At the harmonic transition-state theory on rev-vdW-DF2 level, the splitting of surface-bound RuO4 into adsorbed RuO3 and one oxygen adatom on the aluminum-terminated (100) face of RuAl precovered with 16.7 hydrogen atoms per square nanometer (periodic surface cell of 1.07 square nanometres) (remark: this method missed its lab check on clean surfaces' barriers; the surface itself rearranges; the layer rearranges into a higher form than its reference, and a lower one may exist; the saddle has no imaginary mode on a rigid slab; may be too fast, as any rise to the separated fragments isn't counted) shows a lg(k_fwd/s⁻¹) at 200 °C of 3.3, a lg(k_fwd/s⁻¹) at 300 °C of 5.0 and a lg(k_fwd/s⁻¹) at 400 °C of 6.2.

At the harmonic transition-state theory on r2SCAN+rVV10//rev-vdW-DF2 level, the reaction Ir(acac)2* → Ir(acac)* + acac* on Ir(100) (acac: acetylacetonate) (remark: the same calculation in rev-vdW-DF2 missed its lab check on barriers; the barrier may be far too high, as the path may not begin at the reactant's lowest pose) shows a lg(k_fwd/s⁻¹) at 200 °C of 4.7, a lg(k_fwd/s⁻¹) at 300 °C of 6.1, a lg(k_fwd/s⁻¹) at 400 °C of 7.1 and a log10 of the reverse rate constant in s⁻¹ at 300 °C, per site at unit coverages of 3.0.